orthorhombic YGaTe₂ in Amm2, orthorhombic
functional: MS-PBEl
remark: doubtful
hole effective mass mh* harmonically averaged over directions: 0.288 m_e

BaSrPb2O6 in Imm2
functional: mBEEF
remark: doubtful
hole effective mass mh* harmonically averaged over directions: 0.848 m_e

trigonal CdGa₂SiO₆ in P3̄m1, trigonal
functional: TASK
hole effective mass mh* harmonically averaged over directions: 1.394 m_e

orthorhombic YTaN₂O in Fmm2, orthorhombic
functional: r2SCAN meta-GGA
hole effective mass mh* harmonically averaged over directions: 0.474 m_e